Computed values

AM05 run on GaIn2ScN4 (C2/m), (010) face, 6.4 Å film finished: electron affinity χ = 4.07 eV